First-principles data

Ca2LaGeP (P4mm) was studied in LAK, where its energy of formation equals -0.6 eV per atom.
Within PET-MAD-S 1.6 (machine-learned potential), ordered CsCd0.5Hg0.5H3 (Fm-3m) is found to have an energy of formation of 0.0 eV per atom.
Within PBEsol, HfNiGe2 (Pmn21) (uniaxial [001] strain of +1.2%) is found to have a calculated band gap of 0.0 eV.
high quartz (silica) ((0001) biaxial strain, ε = +1.5%) was studied in PBE (remark: doubtful), where its hole mass (harmonic mean over directions) equals 2.520 m_e.